{"compound": "Si(100)-(2×1), with one Br on each dimer atom", "system": "etch step (*Si)SiBr3 + *Si-Br → *Si-*Si + SiBr4(g), where the two that stay were already bonded before the step (SiBr4 leaving, with a neighbour's Br; once the site has reacted with 2 HBr), 1.18 nm² cell", "method": "rev-vdW-DF2//r²SCAN+rVV10", "remark": "r2SCAN+rVV10 missed its lab check on desorption; includes the strain of a crowded layer", "overall reaction energy to the desorbed products [eV]": 0.41, "desorption energy (E_des) of the gas-phase product [eV]": 0.55}
{"compound": "gas-phase dissociative electron attachment e⁻ + Se(iPr)Cl → Se(iPr) + Cl⁻", "method": "PBE0-D3(BJ)//ωB97X-D3(BJ)", "remark": "not checked against measurements", "thermochemical threshold Eth(0 K) [eV]": -0.77}